Simulation summary

At the the study of adsorption in HSE06+D4 (starting from r2SCAN's structures) level, a (0001)-oriented rhombohedral RuIr2Zn9 surface (R-3m) shows a CH3 adsorption energy (HSE06+D4) of 0.54 eV. At the the study of adsorption in HSE06+D4 (starting from r2SCAN+rVV10's structures) level, a (11-20)-oriented trigonal Zn23TiSe24 surface (P3m1) shows a CH3 adsorption energy (HSE06+D4) of -0.03 eV.